At the r²SCAN level, an In atom (bonded to 5 O; to 6 O without the defect; 3.21 Å from the defect) at interstitial H (charge -1; as a hydroxyl; nearest metals In at 2.3 Å, In at 2.4 Å, In at 2.4 Å, In at 2.8 Å and In at 2.9 Å) in amorphous In-Ga-Zn oxide (In:Ga:Zn = 3:1:2) (remark: such values missed their lab check, which had only other elements; a learned potential made the glass; it may ionize in a larger cell; metals trap two of the electrons, and in HSE06 such forms are almost never as stable as charge +1; the sign means little, as η is near 1) shows a quadrupole coupling constant C_Q of ¹¹⁵In of 162 MHz and an asymmetry parameter of the nuclear quadrupole interaction of 0.99.

At the r²SCAN molecular dynamics level, the recoil ejection of SiH3 from the surface of Si(110), with one H on each top Si atom, then modified (added H: 4.8 per nm²) (kick along the outward normal to the group SiH3 as a whole, which has 1 Si-Si bond to the surface and whose Si lies 0.97 Å below the highest atom, 1.25 nm² cell at 0 K, one trajectory after a recoil of 4.104 eV) shows a maximum substrate atom displacement at the moment of SiH3 escape of 0.43 Å.

According to HSE06 on r²SCAN geometries, a Zn atom (bonded to 4 O; 3.80 Å from the defect) at an O vacancy holding one H (charge +1; as H on metal; the missing O was bonded to 1 In and 3 Zn; nearest metals Zn at 1.9 Å, Zn at 1.9 Å, Zn at 1.9 Å, In at 2.4 Å and Zn at 3.4 Å) in a-In–Ga–Zn–O with cation ratio In:Ga:Zn = 1:1:4 (remark: such values missed their lab check; a learned potential made the glass) has a ⁶⁷Zn C_Q of -13.8 MHz.

At the r²SCAN+rVV10 level, an F atom (in HF, which has no bond to the surface; bonded to H; donating an H bond to O) of reacted F2 (split into HF (with H from the slab, with no bond to the surface) and F (on N)) on β-Si3N4(0001) with 6.0 OH and 6.0 NH per nm² (coverage 0.67 per nm²) (remark: the surface is metastable, as it has a lower form; other products may be lower) shows a bonded F–H distance of 0.94 Å, a length of the hydrogen bond donated to oxygen, measured between H and the acceptor of 1.74 Å and a height h above the top non-H atom of the adsorbate-free slab of 1.4 Å.

According to LAK with a full core hole on r²SCAN geometries, an O atom (neighbours Zn at 1.92 Å (which has 4 O), Zn at 1.95 Å (5 O), In at 2.33 Å (5 O)) in a-InGaZnO4 model prepared by cooling at 3 K/ps (pristine, quenched model 2, 1 eV broadening, energies calibrated against the measured ZnO peak) (remark: such values missed their lab check; a learned potential made the glass) has an O K-edge onset energy (σ = 0.25 Mb) of 531.07 eV, a normalized first moment of the O K-edge XAS spectrum over 528–548 eV of 538.47 eV, an O K-edge XANES peak energy (peak 1 of 3) of 532.7 eV, a position of the 2nd of 3 oxygen K-edge absorption peaks of 539.1 eV and an E_peak (O K-edge absorption, peak 3 of 3) of 543.8 eV.

At the r²SCAN+rVV10 level, a surface Ti atom (bonded to 5 N, and to C of the adsorbate; 0.1 Å below the adsorbate-free surface's top heavy atom) beside intact adsorbed (benzene)(1,3-cyclohexadiene)ruthenium on bare TiN(100) (coverage 0.86 per nm²) (remark: partly dissociated, with a bond stretched by over 18%) shows a shortest Ti–N bond of 2.05 Å, a longest Ti–N bond of 2.14 Å and a Ti–C bond length to the adsorbate of 2.56 Å.

According to ωB97M-V//ωB97X-D3(BJ), the gas-phase ion-pair formation e⁻ + GaMe2(OEt) → GaMe2⁺ + OEt⁻ + e⁻ (remark: not checked against measurements) has a thermochemical onset at 0 K of 8.34 eV.

According to DD-r²SCAN, Ag incorporated on the Ga sublattice (Ag_Ga) in beta-Ga2O3 (C2/m) (Ga site with 6 O ligands, mean bond length 2.00 Å, net spin moment 2 μB when the charge is 0 and 1 μB when it is -1) (remark: such values missed their lab check) has a vertical photoluminescence energy for electron capture at charge 0 of 1.57 eV and a vertical photoionisation energy for electron release from charge state -1 of 3.68 eV.

According to HSE06, Hf incorporated on the Al sublattice (Hf_Al) in sapphire (Al2O3) (charge 0, spin 1/2, about C3 symmetry, nucleus: Al with 6 O at 1.82 to 1.99 Å, 2.91 Å from the atom with the most spin, mean of 3 alike) (remark: the isotropic part lacks core polarization) has a smallest-magnitude principal value of the ²⁷Al hyperfine tensor of 10.7 MHz, a principal ²⁷Al hyperfine coupling of second-largest magnitude of 10.9 MHz and a ²⁷Al principal hyperfine constant A_ii (largest in magnitude) of 12.2 MHz.

At the r²SCAN+rVV10 level, the 180° domain wall on (21-30) in wurtzite GaN (an IDB* with a kink every 2½ cells, whose step moves those kinks, at -3% biaxial strain across the polar axis) (remark: not checked against measurements; small changes of the gap are unreliable) shows a calculated bandgap (of a single domain, on the supercell's k-mesh) of 2.44 eV, a calculated bandgap (with the walls, on the supercell's k-mesh) of 2.53 eV, a ΔE_VBM relative to a single domain of -0.02 eV and a ΔE_c relative to a single domain of 0.07 eV.

According to rev-vdW-DF2, a vacancy of S beside a vacancy of S in the same plane in free-standing monolayer 2H-WS2 (remark: such values missed their lab check) has a trap level E_t − E_v (-1/0) of 1.57 eV, a trap depth E_c − E_t (-1/0) of 0.30 eV and a Fermi-level position of the 0/-1 charge-state transition, with the vacuum level as zero of -4.36 eV.

According to detailed balance with unit sticking on r²SCAN+rVV10//rev-vdW-DF2, Al(CH3CH(CH2)CH3)2Cp adsorbed on Al-terminated Al3Ta(110) (remark: the same calculation in rev-vdW-DF2 missed its lab check on binding energies; some starts fell apart, so it may be short-lived) has a log10 k_des(200 °C) in s⁻¹ of 7.9, a log10 k_des(300 °C) in s⁻¹ of 9.9 and a log10 k_des(400 °C) in s⁻¹ of 11.3.